Computed values

With PBEsol, harmonic, we obtain for ilmenite-type MnNiO3 a lowest zone-centre optic phonon wavenumber calculated with PBEsol (negative when imaginary) of 197 cm-1, an ω_max(Γ) (PBEsol, no NAC) of 638 cm-1, a PBEsol-calculated frequency of the lowest-lying cell-doubling phonon (negative for an unstable mode) of 139 cm-1, a PBEsol frequency of the most unstable phonon mode (negative, or 0 if no mode is unstable) of 0 cm-1, a maximum phonon frequency (PBEsol) of 647 cm-1 and an average phonon frequency (PBEsol) of 401 cm-1.